AM05 gives ordered Hf$_{0.5}$Zr$_{0.5}$O$_2$ [R$\bar{3}$m] a computed band-gap energy of 3.42 eV.

GGA-PBE predicts that Ta2CrN3 [P-6m2] (at 4 GPa) has an atomic volume of 10.0 Å³ per atom.

GGA-PBE gives ordered NiGe$_{0.25}$Si$_{0.75}$ [R3] (-3.6% biaxial strain in the (0001) plane) a strain component in the direction normal to (0001) of 4.860 %.

GGA-PBEsol gives CrTi2ZrN4 [P2/m] a DOS near E$_F$ (about ±0.2 eV) of 0.481 states/eV per atom, a DOS spin polarization near E$_F$ of 1.55 % and a maximum site-projected spin moment of 1.780 μ_B.

GGA-PBEsol predicts that a sheet of NbZrS2Te2 (-1.2% biaxial strain in its plane) has a vacuum work function of 4.70 eV.

PBE+U gives FeCd$_2$Ge$_2$O$_7$ [P$\bar{4}$2$_1$m] a magnetization M of 0.34 μB per atom.

DFT-LDA predicts that Ni3Si [Pm-3m] has a bulk elastic modulus of 265 GPa.

BLYP predicts that HfVO4 [Pmmn] (at 8 GPa) has a magnetization M of 0.17 μB per atom.

GGA-PBE predicts that AlLuO$_3$ [C2/m] has a ρ$_{calc}$ of 7.085 g/cm³, a mean NN distance of 1.969 angstrom, a unit cell dimension a of 11.34 angstrom, a unit cell dimension b of 3.141 angstrom, a length of lattice vector c of 6.812 angstrom and a lattice angle β of the conventional cell of 104.9 °. Experimentally, AlLuO3 (perovskite, Pnma) has a density of 8.3 g/cm³ (single crystal, Ce-activated).

GGA-PBEsol predicts that LuInGa2O6 [P-3m1] (-3% biaxial strain in the (0001) plane, other dimensions held) has a lowest zone-center optical phonon frequency (negative if imaginary) of 78.24 cm-1.

PBE+D3(BJ) gives WSTe [R3m] (+0.75% shear strain between [0001] and [1-100]) a mean NN distance of 2.522 angstrom, a min. Te–1NN distance of 2.719 angstrom and a longest Te bond length in the first coordination shell of 2.721 angstrom.

DFT-LDA gives ordered Ga$_{0.4}$Al$_{0.6}$Sb [C2] an atomic volume of 28.1 Å³ per atom.

EAM (force field) predicts that Ni$_4$Pt [R$\bar{3}$m] (+1% biaxial strain in the (0001) plane) has a strain energy per atom of 2.326 meV per atom and an average in-plane stress (σ$_{xx}$ + σ$_{yy}$)/2 (tensile > 0) of 3.116 GPa.

GGA-PBEsol predicts that ordered Cd$_{0.5}$Zn$_{0.5}$Te [Cm] (+3% biaxial strain in the (001) plane) has a strain energy per atom of 10.11 meV per atom and an average in-plane stress (σ$_{xx}$ + σ$_{yy}$)/2 (tensile > 0) of 1.772 GPa.

DFT-LDA gives a two-dimensional (2D) nanosheet of SnTiSe$_4$ a vacuum work function of 5.83 eV.

DFT-LDA gives ZnGaAlO4 [Imma] (+4.5% biaxial strain in the (100) plane) a computed band-gap energy of 2.46 eV.